Simulation summary

crystal & symmetry & system & method & remark & result \\
\hline
zinc blende BN & - & interstitial arsenic diffusion, +5 charge state & DFT-HSE06 & In r2SCAN a form with the displaced host atom further from the guest, or the host further rearranged, lies up to 1.0 eV below the lowest compact form & migration barrier (in all three dimensions) 7.37 eV \\
rutile TiO2 & - & interstitial calcium diffusion, +2 charge state & DFT-HSE06 & The test that the top is a first-order saddle didn't settle & migration barrier (along [0 0 1]) 1.40 eV \\
BaSr3Ti4O12 & P4/mmm & O migration by the vacancy mechanism, charge: -2, path: the easiest & r²SCAN on a learned potential's paths & - & migration barrier 0.67 eV \\
tetragonal SnO & - & interstitial beryllium diffusion, +2 charge state & DFT-HSE06 & - & migration barrier (within the (0 0 1) plane) 0.95 eV \\
ordered zinc blende Si0.5Ge0.5 & - & interstitial boron diffusion, +1 charge state & RPA+ on HSE06's orbitals & In earlier runs, with structures that HSE06 relaxed itself, its barrier was 0.72 eV, so r2SCAN's may not suit this or the later methods & migration barrier (in all three dimensions) 0.60 eV \\
stannite Cu2CdSnS4 & I-42m & Cu migration by the vacancy mechanism, charge: 1, path: the easiest & HSE06 on a learned potential's paths & - & migration barrier 1.14 eV \\
ZnSe & - & interstitial beryllium diffusion, +2 charge state & DFT-r2SCAN & this method missed its lab check & migration barrier (in all three dimensions) 1.04 eV \\
AlN & - & zirconium–vacancy pair moving on the aluminum sublattice, -2 charge state & RPA+ on HSE06's orbitals & this method missed its lab check & migration barrier (in all three dimensions) 3.06 eV \\
zinc blende ZnS & - & interstitial indium diffusion, +1 charge state & DFT-r2SCAN & this method missed its lab check & migration barrier (in all three dimensions) 0.39 eV \\
zinc-blende BeSe & F-43m & Be migration by the interstitial mechanism, charge: 2, path: the easiest & HSE06 on a learned potential's paths & - & migration barrier 0.60 eV \\
diamond-cubic C & - & interstitial helium diffusion, neutral & CCSD(T) embedded in RPA+ & - & migration barrier (in all three dimensions) 2.30 eV \\
bixbyite In2O3 & - & interstitial sulfur diffusion, +2 charge state & DFT-HSE06 & this method missed its lab check & migration barrier (in all three dimensions) 1.53 eV \\
Si & - & boron–vacancy pair moving on the silicon sublattice, -1 charge state, unpaired electrons: 2 & DFT-HSE06 & this method missed its lab check & migration barrier (in all three dimensions) 2.24 eV \\
SiC & - & Au migration by the interstitial mechanism, 4H, charge -1 & CCSD(T) embedded in RPA+ & The region's orbitals weren't clearly set apart from the rest in both structures, so the two regions may not be alike; this method missed its lab check & migration barrier (within the (0 0 1) plane) 1.62 eV \\
tetragonal ZrO2 & - & interstitial chlorine diffusion, -1 charge state & DFT-r2SCAN & The r2SCAN search in the smaller supercell gave a path whose top lies 0.7 eV above this path's highest saddle in that same cell; With this defect the whole of the smaller supercell can distort from the tetragonal structure, and fall in r2SCAN by 1.8 eV; The lowest form's or the saddle's largest moves, in the smaller cell and then in HSE06, add up to over 0.8 Å, so HSE06's value is less sure; this method missed its lab check & migration barrier (within the (0 0 1) plane) 0.95 eV \\
Al2O3 & - & In migration by the vacancy mechanism, corundum, on Al's site, paired with a vacancy of Al, charge -3 & RPA+ on HSE06's orbitals & this method missed its lab check & migration barrier (in all three dimensions) 2.71 eV \\